ordered Ga0.75Al0.25P in P-43m, C atom occupying a P lattice site (C_P), alloy with ordered site occupancies by DD-RSH-CAM (remark: this method missed its lab check) => maximum stable charge state 0.00 e, minimum stable charge q_min -1 e
magnesium aluminate spinel in Fd-3m, Zr atom occupying a Mg lattice site (Zr_Mg) by DD-RSH-CAM (remark: a further charge may be stable) => maximum stable charge state 2 e, minimum stable charge q_min 0.00 e
zinc blende cadmium telluride, Bi atom occupying a Cd lattice site (Bi_Cd) by HSE06 hybrid DFT (remark: a further charge may be stable) => maximum stable charge state 1 e, minimum stable charge q_min 0.00 e
ordered Mg0.75Cd0.25Te in P-43m, Si atom occupying a Mg lattice site (Si_Mg), alloy with ordered site occupancies by r2SCAN+rVV10 with HSE06 band edges (remark: a further charge may be stable) => maximum stable charge state 2 e
ferroelectric LiNbO3 in R3c, Hf on Nb's site by r2SCAN with HSE06 band edges (remark: a further charge may be stable; this method missed its lab check) => maximum stable charge state 1 e
cubic zinc sulfide, Pt interstitial defect (Pt_i) by HSE06 hybrid DFT (remark: a lower state may be missing; a further charge may be stable; this method missed its lab check) => maximum stable charge state 2 e, minimum stable charge q_min 0.00 e
ordered GeSe0.25S0.75 in P-1, Ag interstitial defect (Ag_i), alloy with ordered site occupancies by r2SCAN+rVV10 with HSE06 band edges (remark: a lower state may be missing) => maximum stable charge state 1 e, minimum stable charge q_min -1 e
α-germanium selenide, Pt atom occupying a Ge lattice site (Pt_Ge) by r2SCAN+rVV10 with HSE06 band edges (remark: a further charge may be stable) => maximum stable charge state 0.00 e
2H-MoTe2 in P63/mmc, vanadium (V, which isn't a vacancy) on Mo's site by r2SCAN+rVV10 with HSE06 band edges (remark: this method missed its lab check) => maximum stable charge state 0.00 e, minimum stable charge q_min -1 e
ordered Ga0.25Al0.75P in P-43m, W atom occupying an Al lattice site (W_Al), alloy with ordered site occupancies by HSE06 hybrid DFT (remark: a charge may not be stable) => maximum stable charge state 2 e
cristobalite-like germanium diselenide in I-42d, Ni interstitial defect (Ni_i) by HSE06 hybrid DFT (remark: a lower state may be missing; a charge may not be stable; a further charge may be stable; this method missed its lab check) => maximum stable charge state 2 e
zircon-type hafnium silicate, Ba atom occupying a Si lattice site (Ba_Si) by r2SCAN with HSE06 band edges => maximum stable charge state 3 e, minimum stable charge q_min -2 e
monoclinic gallium oxide, Si atom occupying an O lattice site (Si_O), 4i Wyckoff site, 3 Ga neighbours, mean distance 1.87 Å by DD-RSH-CAM => maximum stable charge state 6 e
distorted-rutile niobium dioxide in I4_1/a, H interstitial defect (H_i) by HSE06 hybrid DFT (remark: a lower state may be missing; a further charge may be stable; not checked against measurements) => maximum stable charge state 1 e, minimum stable charge q_min 0.00 e
anatase (titanium dioxide), Mo atom occupying a Ti lattice site (Mo_Ti) by HSE06 hybrid DFT (remark: a further charge may be stable) => maximum stable charge state 2 e
silicon carbodiimide nitride in Aea2, Ir atom occupying a C lattice site (Ir_C) by HSE06 hybrid DFT => maximum stable charge state 1 e
monoclinic As2Se3 in P21/c, interstitial Cr by DD-RSH-CAM (remark: a lower state may be missing; a further charge may be stable; this method missed its lab check) => maximum stable charge state 2 e
greenockite (cadmium sulfide), Er atom occupying a Cd lattice site (Er_Cd) by r2SCAN+rVV10 with HSE06 band edges (remark: this method missed its lab check) => maximum stable charge state 1 e, minimum stable charge q_min 0.00 e
ordered AlSb0.125As0.875 in F-43m, W interstitial defect (W_i), alloy with ordered site occupancies by r2SCAN with HSE06 band edges (remark: a lower state may be missing; a further charge may be stable) => maximum stable charge state 2 e, minimum stable charge q_min 0.00 e
ordered Mg0.125Zn0.875Se in F-43m, As atom occupying a Mg lattice site (As_Mg), alloy with ordered site occupancies by r2SCAN with HSE06 band edges (remark: a charge may not be stable) => maximum stable charge state 2 e
zinc blende boron phosphide in F-43m, Pt interstitial defect (Pt_i) by DD-RSH-CAM (remark: a lower state may be missing; a further charge may be stable; a charge may not be stable; this method missed its lab check) => maximum stable charge state 2 e
HfZrO4 in P-1, Ca on Zr's site, an ordered alloy by HSE06 hybrid DFT (remark: a charge may not be stable) => maximum stable charge state 2 e
ordered Ga0.125Al0.875N in Cm, Pb atom occupying an Al lattice site (Pb_Al), atomically ordered alloy, substitution at the 2a Wyckoff site, 4 neighbouring N atoms, average site–N distance 1.90 Å by r2SCAN with HSE06 band edges (remark: this method missed its lab check) => maximum stable charge state 1 e, minimum stable charge q_min -1 e
MgZnSe2 in P-4m2, Nb on Zn's site, an ordered alloy by HSE06 hybrid DFT (remark: a charge may not be stable) => maximum stable charge state 3 e
InAlP2 in P-4m2, Re on Al's site by HSE06 hybrid DFT (remark: a charge may not be stable) => maximum stable charge state 2 e
GeAsSe in Pnna, Au interstitial defect (Au_i) by r2SCAN+rVV10 with HSE06 band edges (remark: a lower state may be missing; a further charge may be stable) => maximum stable charge state 1 e, minimum stable charge q_min -1 e
t-zirconia, Ce atom occupying a Zr lattice site (Ce_Zr) by r2SCAN with HSE06 band edges (remark: a further charge may be stable; not checked against measurements) => maximum stable charge state 0.00 e
YAG garnet, P atom occupying an O lattice site (P_O) by r2SCAN with HSE06 band edges (remark: a further charge may be stable; this method missed its lab check) => maximum stable charge state 7 e
luzonite Ga0.75Al0.25As, Na atom occupying a Ga lattice site (Na_Ga), alloy with ordered site occupancies by DD-RSH-CAM => maximum stable charge state 0.00 e, minimum stable charge q_min -2 e
sphalerite zinc selenide, Ar interstitial defect (Ar_i) by DD-RSH-CAM (remark: the carriers may be the host's own; a lower state may be missing; this method missed its lab check) => maximum stable charge state 2 e, minimum stable charge q_min 0.00 e
Bi3SbTe6 in R-3m, interstitial Mo, an ordered alloy by HSE06 hybrid DFT (remark: a lower state may be missing; this method missed its lab check) => maximum stable charge state 3 e, minimum stable charge q_min 0.00 e
In3AlAs4 in P-43m, interstitial Fe, an ordered alloy by HSE06 hybrid DFT (remark: a lower state may be missing; a further charge may be stable; this method missed its lab check) => maximum stable charge state 2 e, minimum stable charge q_min 0.00 e